Simulation summary

Task: estimate the PET-OMat-S (machine-learned potential) result for MgAgZn2 (space group I-4m2) (remark: without LO-TO splitting).
Answer: top optical phonon 245 cm⁻¹

Q: What does PBEsol give for Al2Ge2O7 (010) (space group P21/c) (4.8 Å thick layer)?
A: The computed band gap is 2.98 eV.